First-principles data

crystal; symmetry; functional; result
LiSrCa2; F-43m, No. 216; DFT-PBE; "mass density 1.77 g cm⁻³; decomposition energy ΔE_d (compound minus competing phases) 91 meV per atom; cohesive energy per atom 1.68 eV/atom; total density of states (TDOS) at E_F 1.09 per eV per atom"
Ba2GdUO6; Fm-3m; r²SCAN+U; calculated E_gap 2.77 eV
ScNbFeSi2; C2/m, No. 12; DFT-r2SCAN; "mass density 5.51 g cm⁻³; decomposition energy ΔE_d (compound minus competing phases) 87 meV per atom; cohesive energy per atom 5.52 eV/atom; total density of states (TDOS) at E_F 0.43 per eV per atom"
Rb2TiNbSe6; Cm, No. 8; r²SCAN+rVV10; volume 27.6 Å³/atom
CsAg2F5; C2/c, No. 15; DFT-r2SCAN; E(lowest non-FM order) − E(FM) -50 meV per magnetic atom
ordered Cs0.5Na0.5AsO3; P1, No. 1; DD-r²SCANH with spin-orbit coupling; calculated E_gap 7.91 eV
Mg2Ru5Sn3; I4/m, No. 87; DFT-r2SCAN; magnetic moment per atom 0.00 Bohr magnetons per atom
SrGeN2; I-4m2, No. 119; DFT-r2SCAN; "mass density 5.95 g cm⁻³; cohesive energy per atom 4.29 eV/atom"